- SnGa2Ag9 (space group #123): r2SCAN (remark: metallic, and in good metals electrons carry most of the heat) B/G 4.12, longitudinal sound velocity 3.59 km s⁻¹, transverse elastic wave velocity vt 1.53 km s⁻¹, average sound speed v_avg 1.73 km s⁻¹, Debye characteristic temperature 199 K, minimum lattice contribution to the thermal conductivity 0.55 W/m·K